First-principles data

Pt2ZnAl2Si (I-42d) by r²SCAN => shear modulus 29 GPa, Young's modulus 81 GPa